the gas-phase ion-pair formation e⁻ + SnH2(OMe) → SnH2⁻ + OCH3⁺ (rearranged) + e⁻
functional: CCSD(T)//ωB97X-D3(BJ)
remark: not checked against measurements
0 K thermochemical limit for the reaction: 8.17 eV